CuSiAsS (R3m) by SevenNet-0 (machine-learned potential) => C44 20.92 GPa, polycrystalline Poisson's ratio ν (Hill average) 0.350, vL (polycrystal) 4.857 km s⁻¹, vt (polycrystal) 2.334 km s⁻¹, θD from the mean sound velocity 290.2 K
YGa4ScN6 (P3m1) by PBEsol (remark: doubtful: the cell is unstable against strain in DFT) => C11 260.3 GPa, C12 103.3 GPa, C13 97.29 GPa, C33 301.6 GPa, C44 -36.13 GPa
HfRuSn (No. 216) by optB88-vdW => mean atomic volume 21.2 A^3/atom
AgIn2AlF6 (Fm-3m) by HSE06 => theoretical band gap 3.91 eV